Zr2IrGa2 in P4/mbm by r2SCAN => mean Bader basin volume (Zr) 14.5 Å³, mean Bader basin volume (Ir) 25.1 Å³, mean Bader basin volume (Ga) 16.7 Å³